Simulation summary

* Ni on the Al site at the coincidence interface between Al$_{3}$Sc(111) and O-terminated α-quartz SiO$_{2}$(0001), most stable site, one solute atom per 0.87 nm², matched at 3:4 surface cells, rotated by 30°, SiO2 strained by 1.7% and 1.7%: r²SCAN (remark: an idealized interface, with no sites tried inside the SiO2; the partner has distorted; a lower structure may exist) shortest Ni–Al interatomic distance involving the solute 2.27 Å, Bader charge of solute Ni -3.62 e, Voronoi cell volume of the Ni solute 14.4 Å3
* OH-terminated amorphous InGaZnO$_{4}$ (6.9 OH nm⁻²), C atom (bonded to 3 H and In; C-In 2.18 Å) of intact adsorbed (3-dimethylaminopropyl)dimethylindium, coverage 0.86 per nm²: r2SCAN ΔSCF on r2SCAN+rVV10 geometries (remark: not checked against measurements; one small patch, and a learned potential made the glass; the surface is metastable, as it has a lower form; partly dissociated, with a bond stretched by over 18%; a bond of the surface opens) core-level C 1s binding-energy shift (relative to C bonded to 3 H and In in gaseous InMe2(dmp)) -0.63 eV, initial-state part of the C 1s shift (relative to C bonded to 3 H and In in gaseous InMe2(dmp)) 0.12 eV, final-state (screening) part of the C 1s shift (relative to C bonded to 3 H and In in gaseous InMe2(dmp)) -0.75 eV